zirconium monosulfide (Pmmn, orthorhombic), Hf at the Zr position, 25% Hf doping, +1% biaxial strain in the (100) plane | DFT-PBEsol | mean density of states in a window of roughly ±0.4 eV centred on E_F: 0.596 states/eV per atom
Si₃CGe₂ (Cm, monoclinic), B at the C position (site 1 of 2), 1 in every 6 substituted | rev-vdW-DF2 | mean density of states in a window of roughly ±0.4 eV centred on E_F: 0.086 states/eV per atom
Nb₂O₃Se (P3m1, trigonal) | optB86b-vdW | mean density of states in a window of roughly ±0.4 eV centred on E_F: 0.696 states/eV per atom
Hf₂CN (C2, monoclinic), Se at the C position (site 3 of 3), 1 in every 9 substituted | DFT-PBE | mean density of states in a window of roughly ±0.4 eV centred on E_F: 0.230 states/eV per atom
211 MAX phase vanadium aluminum carbide, neutral Al on the vanadium site, supercell of 32 atoms | WC | mean density of states in a window of roughly ±0.4 eV centred on E_F: 0.527 states/eV per atom
A15 Nb3Si (Pm-3n) | DFT-PBE (remark: doubtful: the average over energy may be far from the value at the Fermi level itself, and can even change the other way) | mean density of states in a window of roughly ±0.4 eV centred on E_F: 1.013 states/eV per atom
CsCl-type AlIr | SCAN (remark: doubtful) | mean density of states in a window of roughly ±0.4 eV centred on E_F: 0.222 states/eV per atom
MoSi₄C₅ (P3m1, trigonal), neutral Si-site vacancy (site 4 of 4), supercell of 40 atoms | DFT (LDA) (remark: doubtful: the average over energy may be far from the value at the Fermi level itself, and can even change the other way) | mean density of states in a window of roughly ±0.4 eV centred on E_F: 0.212 states/eV per atom
zirconium trialuminide (C2/m, monoclinic), Zn at the Al position (site 3 of 3), 1 in every 24 substituted | DFT-PBEsol | mean density of states in a window of roughly ±0.4 eV centred on E_F: 0.262 states/eV per atom
BeGePAs (R3m, rhombohedral) | DFT-PBEsol | mean density of states in a window of roughly ±0.4 eV centred on E_F: 0.099 states/eV per atom
WMoN2 (P63/mmc), C substituting for N, 1 in 16 | AM05 | mean density of states in a window of roughly ±0.4 eV centred on E_F: 0.389 states/eV per atom
ordered Ge₀.₅SiSn₀.₅C (P3m1, trigonal), neutral Ge-site vacancy, supercell of 24 atoms | DFT-PBE | mean density of states in a window of roughly ±0.4 eV centred on E_F: 0.170 states/eV per atom
TaSiC₂ (P3m1, trigonal), As at the C position (next to 3 Si and 1 Ta), As doping level: 25% | DFT-PBEsol | mean density of states in a window of roughly ±0.4 eV centred on E_F: 0.318 states/eV per atom
RuWSi (P31m, trigonal), As at the Si position (3-fold site), 1 in every 9 substituted | DFT-PBE (remark: doubtful: the average over energy may be far from the value at the Fermi level itself, and can even change the other way) | mean density of states in a window of roughly ±0.4 eV centred on E_F: 0.861 states/eV per atom
InBP2 (P3m1), Cd substituting for In, 1 in 9 | DFT-PBEsol | mean density of states in a window of roughly ±0.4 eV centred on E_F: 0.165 states/eV per atom
W₆Nb₅Ta (Cm, monoclinic) | revPBE | mean density of states in a window of roughly ±0.4 eV centred on E_F: 0.686 states/eV per atom
θ-Ga₂Cu (P4/mmm, tetragonal), Al at the Ga position, Al doping level: 6.25% | DFT-PBEsol | mean density of states in a window of roughly ±0.4 eV centred on E_F: 0.258 states/eV per atom
AuPd (R-3m, rhombohedral) | revTPSS (remark: doubtful) | mean density of states in a window of roughly ±0.4 eV centred on E_F: 0.657 states/eV per atom
MoTi₂Si₆ (C222, orthorhombic) | r²SCAN+rVV10 | mean density of states in a window of roughly ±0.4 eV centred on E_F: 0.288 states/eV per atom
CSi3 (P21/m) | DFT-PBEsol | mean density of states in a window of roughly ±0.4 eV centred on E_F: 0.200 states/eV per atom | highest phonon frequency at q = 0 for the cell used in the calculation: 812.9 1/cm
CoNiSi4 (P4/mmm), neutral Si interstitial, under -1% of biaxial strain in the (001) plane, 24-atom cell | DFT (LDA) | mean density of states in a window of roughly ±0.4 eV centred on E_F: 0.222 states/eV per atom
C15 CaPd2 (Fd-3m) | DFT-PBEsol | mean density of states in a window of roughly ±0.4 eV centred on E_F: 0.508 states/eV per atom
Ni₄PtFe₅ (P4/mmm, tetragonal), Mn at the Fe position (site 2 of 3), Mn doping level: 10% | DFT-PBEsol | mean density of states in a window of roughly ±0.4 eV centred on E_F: 0.890 states/eV per atom | spin polarization near E_F: -29.84 % | cell spin magnetic moment: 32.47 Bohr magnetons | highest spin moment of any atom: 2.825 Bohr magnetons
1T'-molybdenum ditelluride, As at the Te position (site 2 of 4), As doping level: 6.25% | vdW-DF-cx | mean density of states in a window of roughly ±0.4 eV centred on E_F: 0.357 states/eV per atom
iridium | DFT-PBE | mean density of states in a window of roughly ±0.4 eV centred on E_F: 0.941 states/eV per atom
skutterudite Os₄LaAs₁₂, neutral As-site vacancy, supercell of 34 atoms | DFT-r2SCAN | mean density of states in a window of roughly ±0.4 eV centred on E_F: 0.174 states/eV per atom
Nb₂TaN₃ (P-6m2, hexagonal) | PW91 (remark: doubtful: the average over energy may be far from the value at the Fermi level itself, and can even change the other way) | mean density of states in a window of roughly ±0.4 eV centred on E_F: 0.109 states/eV per atom
ZnCuBe₄ (F-43m, cubic) | DFT-PBEsol | mean density of states in a window of roughly ±0.4 eV centred on E_F: 0.149 states/eV per atom
Pt2Pd4Si3 (Amm2), Sb substituting for Si (next to 5 Pd and 4 Pt), 16.7% Sb | DFT-PBEsol | mean density of states in a window of roughly ±0.4 eV centred on E_F: 0.187 states/eV per atom
Nb (Im-3m) | rev-vdW-DF2 (remark: doubtful) | mean density of states in a window of roughly ±0.4 eV centred on E_F: 1.389 states/eV per atom
Hf₅Si₃ (P6₃/mcm, hexagonal) | LDA (VWN) | mean density of states in a window of roughly ±0.4 eV centred on E_F: 0.500 states/eV per atom
PtTaS₃Se (P3m1, trigonal), N at the S position (site 2 of 3), 1 in every 12 substituted | PBE+D3(BJ) | mean density of states in a window of roughly ±0.4 eV centred on E_F: 0.360 states/eV per atom